DFT results

According to r2SCAN+rVV10, the band of the O-H stretch of hydrogen-bonded OH bonded to Si (one mode per cell) at the reacting site before the step O-HfCl3* + MeOH → O-HfCl2(OMe)* + HCl (earlier: HfCl4 binds at O-H and loses Cl as HCl) on low-cristobalite SiO2(101) (single-silanol coverage: 4.9 nm⁻²) (slab model with a cell area of 1.6 nm²) (remark: such values missed their lab check in r2SCAN+rVV10) has a harmonic wavenumber of 3634 cm-1 and a harmonic wavenumber with D in place of H of 2647 cm-1.
According to PBEsol at r2SCAN's lattice, interstitial H next to interstitial H in BN (F-43m) (charge 0, C3v symmetry, local vibrational mode: the highest of 3, mainly a stretch of N-H) has a harmonic wavenumber of 3712 cm-1.
At the HSE06 at r2SCAN's lattice level, As_N–B_Ga in GaN (charge +1, Cs symmetry, local vibrational mode: the 2nd highest of 7) shows a harmonic wavenumber of 846 cm-1.
At the rev-vdW-DF2 level, the band of the Si-H stretch of SiH bonded to three Si (the higher in wavenumber of 2 such; 2 modes per cell) at the reacting site after the step Si-H* + Mo(NtBu)2(NMe2)2 → Si-Mo(NtBu)2(NMe2)* + HNMe2 on dimerized Si(100) slab (2×1 reconstruction, one terminal H per dimer atom) (slab model with a cell area of 1.2 nm²) (remark: the product may have lower forms) shows a harmonic wavenumber (intensity-weighted mean) of 2111 cm-1.
At the GGA-PBEsol level, the band of the rock of CH3 bonded to Pt (6 modes per cell) at the reacting site after the step Pt(MeCp)Me3 → C9H15Pt* + H* (Pt(MeCp)Me3 dissociates at a C-H bond of the ring's methyl) on (2×2)-O/Ru(0001), 0.25 ML in hcp hollow sites (slab model with a cell area of 1.0 nm²) (remark: such values missed their lab check in r2SCAN+rVV10; the product may have lower forms) shows a harmonic wavenumber (intensity-weighted mean) of 841 cm-1.
At the r²SCAN level, N on Se's site next to Ta on W's site in 2H-WSe2 (P63/mmc) (2H polytype, at the measured lattice, charge 0, Cs symmetry, local vibrational mode: the highest of 4) shows a harmonic wavenumber of 616 cm-1 and a harmonic wavenumber (¹⁵N in place of ¹⁴N at the defect's N) of 596 cm-1.
According to rev-vdW-DF2, the band of the Ru-C stretch of CH bonded to two C and Ru (mixed with the antisymmetric Hf-O stretch of O bonded to three Hf and Ru; symmetric Hf-O stretch of O bonded to two Hf and Ru; one mode per cell) at the reacting site after the step O-H* + RuCp2 → O-Ru(C5H5)* + CpH on hydroxylated m-HfO2(-111) with 2.3 terminal and 2.3 bridging OH groups per nm² (slab model with a cell area of 1.3 nm²) (remark: such values missed their lab check in r2SCAN+rVV10; the product may have lower forms; less sure, as it couples to atoms that were held) has a harmonic wavenumber of 436 cm-1.
At the HSE06 at r2SCAN's lattice level, C_Al–Mg_Al in alpha-Al2O3 (charge +3, C1 symmetry, local vibrational mode: the highest of 3, mainly a stretch of O-C) (remark: its lab check passed, but had no case like this; the ground state's spin is unsure) shows a harmonic wavenumber of 1495 cm-1.
At the GGA-PBEsol level, the band of the antisymmetric Si-O stretch of O bonded to C and Si (one mode per cell) at the reacting site after the step N-H* + SiPh(OMe)3 → N-SiPh(OMe)2* + MeOH on (0001) face of beta-Si3N4 carrying 6.0 NH2 sites and 6.0 NH sites per nm² (slab model with a cell area of 1.5 nm²) (remark: such values missed their lab check in r2SCAN+rVV10; the product may have lower forms) shows a harmonic wavenumber of 802 cm-1.
At the HSE06 at r2SCAN's lattice level, Zr_Al–N_i in AlN (charge 0, Cs symmetry, local vibrational mode: the only one) shows a harmonic wavenumber of 1162 cm-1.
According to HSE06 at r2SCAN's lattice, Si_Ga–Te_P in GaP (charge 0, C3v symmetry, local vibrational mode: the 3rd highest of 3, mostly of atoms other than the defect's Si, in a phonon gap) (remark: its lab check passed, but had no case like this) has a harmonic wavenumber (64-site cell, one k-point) of 309 cm-1.
At the rev-vdW-DF2 level, the band of the symmetric N-C stretch of CH3 bonded to N (one mode per cell) at the reacting site before the step NMe2* → NMe* + CH3* (earlier: NMe2 is adsorbed alone) on bare Mo(110) (1.1 nm² cell) (remark: such values missed their lab check in r2SCAN+rVV10) shows a harmonic wavenumber of 893 cm-1.
According to r²SCAN, C_P–P_In in InP (charge +1, C3v symmetry, local vibrational mode: the 8th highest of 8 found about its light atoms, 2-fold degenerate, in a phonon gap) (remark: its lab check passed, but had no case like this; further local modes may be missing) has a harmonic wavenumber of 204 cm-1 and a harmonic wavenumber (¹³C in place of ¹²C at the defect's C) of 204 cm-1.
At the PBEsol at r2SCAN's lattice level, C_O–Ga_Zr in monoclinic ZrO2 (P21/c) (charge +3, at a 3-fold site of O, C1 symmetry, local vibrational mode: the highest of 3, an asymmetric O-C-O stretch) (remark: its lab check passed, but had no case like this) shows a harmonic wavenumber of 1443 cm-1.
According to RPBE at r2SCAN's lattice, Be on Ga's site next to Te on As's site in zinc-blende GaAs (F-43m) (charge 0, C3v symmetry, local vibrational mode: the highest of 2, 2-fold degenerate) has a harmonic wavenumber (64-site cell, one k-point) of 525 cm-1.
According to PBEsol at r2SCAN's lattice, N_O–Y_Hf in ordered Hf0.5Zr0.5O2 (Pc) (polar orthorhombic phase, Hf and Zr in alternate (001) planes, charge +2, at a 3-fold site of O, C1 symmetry, local vibrational mode: the only one) (remark: its lab check passed, but had no case like this) has a harmonic wavenumber of 938 cm-1.